Hf$_2$GaN in P6$_3$/mmc, uniaxial [1-100] strain of +0.5% / PBEsol / D(E) averaged from about 0.2 eV below to about 0.2 eV above E$_F$ 0.296 states/eV per atom / E$_{strain}$ 0.296 meV atom⁻¹ / longitudinal stress in uniaxial tension (+) or compression (−) 1.281 GPa
Pt$_2$Ni$_4$Al$_3$Ge$_3$ in I4/mmm / r2SCAN / D(E) averaged from about 0.4 eV below to about 0.4 eV above E$_F$ 0.366 states/eV per atom
Lu$_2$Pd$_2$Ge in Immm / SCAN / calculated band gap 0.00 eV
AlBN2 in P-4m2, -1.5% uniaxial strain along [100] / rVV10 / calculated band gap 2.66 eV
LaNb2Al4 in I4/mmm / HSE06 / B$_0$ 112 GPa
NbV$_2$Mn$_3$Al$_6$ in Imm2 / LDA / formation energy per atom -0.26 eV per atom
Zn$_7$Sb in P-6m2 / LDA / formation energy per atom 0.16 eV per atom
MgHg$_4$S$_4$Se in R3m, biaxially strained by -1.6% in the (0001) plane / PBEsol+D3(BJ) / atomic volume 24.8 Å³/atom